Simulation summary

1. Ag2CdSiTeS3 [Cm]: G0W0 with the Wannier-Mott model (from r2SCAN) (remark: with the binding by the Wannier-Mott model) G0W0-BSE energy of the first direct exciton 1.82 eV
2. BaLaHOF₂ [No. 129]: G0W0 with the Bethe-Salpeter equation (from r2SCAN) G0W0-BSE energy of the first direct exciton 4.32 eV, calculated exciton binding energy included in the optical gap 0.78 eV
3. LiTiWSbO₈ [No. 113]: G0W0 with the Bethe-Salpeter equation (from r2SCAN) G0W0-BSE energy of the first direct exciton 3.34 eV
4. CsDySeS [No. 186]: G0W0 with the Bethe-Salpeter equation (from r2SCAN) (remark: 4f levels left out) G0W0-BSE energy of the first direct exciton 3.94 eV, calculated exciton binding energy included in the optical gap 0.28 eV
5. Dy₄O₅Se [No. 164]: G0W0 with the Bethe-Salpeter equation (from r2SCAN) (remark: 4f levels left out) G0W0-BSE energy of the first direct exciton 3.87 eV, calculated exciton binding energy included in the optical gap 0.28 eV
6. Bi₂MgS₄ [No. 227]: G0W0 with the Wannier-Mott model (from r2SCAN) (remark: with the binding by the Wannier-Mott model) G0W0-BSE energy of the first direct exciton 2.94 eV
7. Mg3Si4H4Br6 [P-3m1]: G0W0 with the Bethe-Salpeter equation (from r2SCAN) G0W0-BSE energy of the first direct exciton 3.57 eV, calculated exciton binding energy included in the optical gap 0.32 eV